First-principles data

## GeSi7 (P-43m, no. 215)
PET-OMat-S (machine-learned potential) results
K0: 84 GPa

## TaTe4 (tantalum tetratelluride) (P4/mcc, no. 124)
PET-OMat-S (machine-learned potential) results
K0: 31 GPa

## NiAgFe6 (P-6m2, no. 187)
EAM (force field) results
K0: 112 GPa

## Al6P2As3Sb (P3m1, no. 156)
PET-OMat-S (machine-learned potential) results
K0: 76 GPa

## Y6ScInN8 (R-3m)
SevenNet-0+D3(BJ) (machine-learned potential) results
K0: 159 GPa

## Y2ScAlN4 (P2/m)
PBEsol results
K0: 189 GPa

## AlCd4Sr5 (P4/mmm, no. 123)
PBEsol results
K0: 35 GPa

## Al6AgAuHf4 (C2/m, no. 12)
MACE-MPA-0 (machine-learned potential) results
K0: 146 GPa

## Zn3SeTe2 (P3m1, no. 156)
PET-OMAD-S+D3(BJ) (machine-learned potential) results
K0: 58 GPa

## bcc molybdenum
PBE results
K0: 260 GPa
observed: bulk modulus 261 GPa (fiber)

## Ta3NbAl8 (P3m1)
PET-OMat-S (machine-learned potential) results
K0: 138 GPa

## GeSi3 (P2/m)
LDA results
K0: 91 GPa

## ilmenite-type magnesium metastannate (R-3, no. 148)
r²SCAN results
K0: 160 GPa

## HgZnSiSe4 (I-4)
PBE results
K0: 31 GPa

## wurtzite SiGe (P63mc)
r²SCAN results
K0: 85 GPa

## GaInPSb (Pmm2, no. 25)
MACE-MPA-0 (machine-learned potential) results
K0: 53 GPa

## Nb (Im-3m)
optB88-vdW results
K0: 177 GPa
observed: bulk modulus 170 GPa (bcc)

## BiSnCuAg (Pmm2, no. 25)
PET-OMat-S (machine-learned potential) results
K0: 60 GPa

## bcc iron (Im-3m, no. 229)
revPBE results
K0: 169 GPa
observed: bulk modulus 165 GPa

## FeNbP (F-43m, no. 216)
r²SCAN results
K0: 224 GPa

## PdP2 (palladium diphosphide) (C2/c, no. 15), on the lattice of NiP2
PBEsol results
K0: 220 GPa

## AlBNP (P3m1, no. 156)
PBEsol results
K0: 171 GPa

## LaRu3Pb2 (P6/mmm)
PET-OMat-S (machine-learned potential) results
K0: 120 GPa

## CaTe3 (P4/mmm, no. 123)
SevenNet-0 (machine-learned potential) results
K0: 40 GPa